r2SCAN, with independent particles run on Zr3InC2 in P63/mmc finished: film extinction coefficient at 193 nm = 1.88, index of refraction of the film at 193 nm = 1.81, layer thickness d (OD = 3, λ = 193 nm) = 57 nm
r2SCAN with the gap of HSE06, with independent particles run on CCTO (CaCu3Ti4O12) finished: film extinction coefficient at 193 nm = 1.52, index of refraction of the film at 193 nm = 2.28, layer thickness d (OD = 3, λ = 193 nm) = 68 nm
r2SCAN with the gap of HSE06, with independent particles run on Cu3Ta2O8 in P-1, triclinic finished: film extinction coefficient at 193 nm = 0.52, index of refraction of the film at 193 nm = 2.60
r2SCAN, with independent particles run on Hf3IrCu2 in P-3m1, trigonal finished: film extinction coefficient at 193 nm = 2.51, index of refraction of the film at 193 nm = 1.96, layer thickness d (OD = 3, λ = 193 nm) = 42 nm
r2SCAN, with independent particles run on Gd2Ni2Al in Immm, orthorhombic finished: film extinction coefficient at 193 nm = 1.79, index of refraction of the film at 193 nm = 1.32, layer thickness d (OD = 3, λ = 193 nm) = 61 nm
r2SCAN+rVV10, with independent particles run on Ca3Mg4Sn4 in Immm finished: film extinction coefficient at 193 nm = 1.96, index of refraction of the film at 193 nm = 0.73
r2SCAN, with independent particles run on MnFe4Ga in P3m1, trigonal finished: film extinction coefficient at 193 nm = 1.52, index of refraction of the film at 193 nm = 1.54
r2SCAN+rVV10, with independent particles run on Ba2Sn2Bi in Cmmm, orthorhombic finished: film extinction coefficient at 193 nm = 1.91, index of refraction of the film at 193 nm = 1.04
r2SCAN, with independent particles run on Hf4Al3 in P6/mmm, hexagonal finished: film extinction coefficient at 193 nm = 2.44, index of refraction of the film at 193 nm = 1.84, layer thickness d (OD = 3, λ = 193 nm) = 43 nm
r2SCAN, with independent particles run on BaMg2Sn2 in P4/nmm, tetragonal finished: film extinction coefficient at 193 nm = 1.89, index of refraction of the film at 193 nm = 0.60
r2SCAN, with independent particles run on UIr2Si2 in I4/mmm, tetragonal finished: film extinction coefficient at 193 nm = 1.98, index of refraction of the film at 193 nm = 2.38, layer thickness d (OD = 3, λ = 193 nm) = 52 nm
r2SCAN with the gap of HSE06, with independent particles run on corundum-type In2O3 in R-3c finished: film extinction coefficient at 193 nm = 0.46, index of refraction of the film at 193 nm = 2.21
r2SCAN, with independent particles run on DyMg5Bi4 in P-3m1, trigonal finished: film extinction coefficient at 193 nm = 2.14, index of refraction of the film at 193 nm = 0.76
r2SCAN, with independent particles run on fluorite-type CoSi2 in Fm-3m, cubic finished: film extinction coefficient at 193 nm = 3.03, index of refraction of the film at 193 nm = 2.76
r2SCAN, with independent particles run on Zr2Hg in I4/mmm, tetragonal finished: film extinction coefficient at 193 nm = 1.88, index of refraction of the film at 193 nm = 1.27, layer thickness d (OD = 3, λ = 193 nm) = 59 nm
r2SCAN+U with the gap of HSE06, with independent particles run on FeV2O6 in C2/m, monoclinic finished: film extinction coefficient at 193 nm = 1.30, index of refraction of the film at 193 nm = 2.26
r2SCAN+rVV10, with independent particles run on Na4PbBi3 in Pmma, orthorhombic finished: film extinction coefficient at 193 nm = 1.94, index of refraction of the film at 193 nm = 0.88
r2SCAN+U with the gap of HSE06, with independent particles run on orthorhombic CaVO3 in Pnma, orthorhombic finished: film extinction coefficient at 193 nm = 1.23, index of refraction of the film at 193 nm = 1.97
r2SCAN+rVV10, with independent particles run on Gd3AsS2 in P-3m1, trigonal finished: film extinction coefficient at 193 nm = 1.63, index of refraction of the film at 193 nm = 2.19
r2SCAN+rVV10, with independent particles run on HgIn6Te4 in P-1, triclinic finished: film extinction coefficient at 193 nm = 1.92, index of refraction of the film at 193 nm = 0.79
r2SCAN with the gap of HSE06, with independent particles run on CaCu3Pt4O12 in Im-3, cubic finished: film extinction coefficient at 193 nm = 1.48, index of refraction of the film at 193 nm = 2.01
r2SCAN, with independent particles run on Ba2Hg3Tl3 in P-6m2, hexagonal finished: film extinction coefficient at 193 nm = 1.35, index of refraction of the film at 193 nm = 0.67, layer thickness d (OD = 3, λ = 193 nm) = 86 nm
r2SCAN, with independent particles run on LaAg6Ga2 in P4/mmm, tetragonal finished: film extinction coefficient at 193 nm = 1.65, index of refraction of the film at 193 nm = 0.95
r2SCAN+D4, with independent particles run on Bi3TeS2 in P-3m1, trigonal finished: film extinction coefficient at 193 nm = 1.43, index of refraction of the film at 193 nm = 0.78